{"formula": "Sb2SeS2", "sg": "P21", "xc": "an optimally tuned hybrid (PBE-based)", "optimally tuned short-range exact-exchange fraction [%]": 25.0, "position variance ⟨r²⟩ − ⟨r⟩² of the tuning Wannier function [Å²]": 2.86}